First-principles data

| Compound | System | Method | Remark | Fermi velocity relative to that of the undoped band, corrected for supercell zone folding | Unfolded-band spectral weight at kF [%] | Sb band character at EF [%] | Fraction of the band on the replaced host atom prior to doping, at the Fermi surface [%] |
|---|---|---|---|---|---|---|---|
| diamond (space group Fd-3m) doped with 0.781 at.% substitutional antimony on carbon sites (1.4×10²¹ atoms/cm³) | periodic array of neutral dopants, at the undoped r2SCAN lattice, no spin-orbit coupling | LAK on r2SCAN geometries | not checked against measurements | 0.99 | 82 | 7.2 | 0.8 |